Computed values

Compound, Symmetry, System, Theory, Remark, Effective mass of electrons [m_0], experiment
Kr, Fm-3m, at 4 GPa, rVV10, -, 0.35, "Kr (solid, Fm-3m) at ambient pressure: electron mass 0.5 m_e (from Wannier series of methyl iodide impurity, impurity absorption spectra)"
CaBAsO5, P3121, -, LAK, -, 0.51, -
C12H12N2Te2, P-1, at 2 GPa, r2SCAN+D3(BJ), -, 0.94, -
Mg2GeO4, "C2/m, No. 12", -, r2SCAN meta-GGA, -, 0.35, -
CO2, "Cmce, No. 64", at 2 GPa, SOGGA11, -, 1.67, -
Pb4GeTe5, "I4, No. 79", -, GLLB-SC, -, 0.26, -
orthorhombic CsPbBr3, -, "-1.5% biaxial strain in the (010) plane, other dimensions held", r2SCAN meta-GGA, -, 0.71, -
low cristobalite (SiO2), -, -, HSE06 hybrid DFT, -, 0.55, "SiO2 (amorphous): electron mass 0.5 m_e (film, tunnelling effective mass, thermally grown thin oxide, Fowler-Nordheim tunnelling)"
ScHOSe, "Cmc21, No. 36", -, AK13, doubtful, 2.17, -
C4H12Br4FeAs, "F-43m, No. 216", -, DFT-LDA, doubtful, 6.63, -
Ba2LaTaO6, C2/m, "+1% uniaxial strain along [100], other dimensions held", GGA-PBEsol, doubtful, 0.74, -
IBr3, "P-1, No. 2", -, DFT-LDA, -, 0.46, -
BeNa2F4, "I-42m, No. 121", -, GGA-PBEsol, -, 0.62, -
MgMoN2, "P63/mmc, No. 194", -1.5% biaxial strain in the (0001) plane, GGA-PBEsol, -, 0.67, -
C2H4N2NiSe4, "P21/c, No. 14", -, r2SCAN+rVV10, -, 2.34, -
ordered Li2BiAlSe1.5S2.5, "P1, No. 1", on the lattice of Li4Tl2Al2Se3S5, r2SCAN meta-GGA, -, 0.57, -
TlH2N, P21/m, "+1.5% biaxial strain in the (001) plane, other dimensions held", rev-vdW-DF2, "doubtful: a control may not isolate what it is meant to, or may not be quite as described", 0.36, -
chalcopyrite CdSnP2, I-42d, +3.6% shear strain between [110] and [001], AK13, -, 0.14, "unstrained CdSnP2 (chalcopyrite, I-42d): electron mass 0.036 m_e (300 K)"
NaUO3, "Pm-3m, No. 221", -, r2SCAN meta-GGA, -, 1.31, -
CuPN2, I-42d, "+1.6% biaxial strain in the (100) plane, other dimensions held", TASK, -, 0.39, -
monoclinic GaTe, C2/m, -, rev-vdW-DF2, -, 0.12, -
NaLi2LaBi2, "P-3m1, No. 164", -, optB86b-vdW, doubtful: the gap is so narrow that the bands may be inverted, 0.40, -
BaAl2O4, P6322, +2.4% uniaxial strain along [0001], MS2, -, 0.44, -
Zn3InAlSe6, R3, "+3% biaxial strain in the (0001) plane, other dimensions held", GGA-PBEsol, -, 0.13, -
Ta2Se5, C2/c, -, r2SCAN meta-GGA, doubtful: the gap is so narrow that the bands may be inverted, 0.18, -
Hf3PtS8, "P-3m1, No. 164", -, rev-vdW-DF2, -, 0.56, -
PbTa2O6, "P-31m, No. 162", -, HSE06 hybrid DFT, -, 0.84, -
MgHgBeS3, "P3m1, No. 156", -, GGA-PBEsol, -, 0.19, -
SbCl5, "P21/c, No. 14", at 1 GPa, r2SCAN+D4, -, 0.99, -
C14H8Se2, "Pbca, No. 61", at 4 GPa, N12, -, 1.58, -
ordered Cs0.5K0.5HCl2, "I422, No. 97", -, SCAN, -, 0.44, -
B5AlN4P2, R3, "+1% biaxial strain in the (0001) plane, other dimensions held", AM05, -, 0.76, -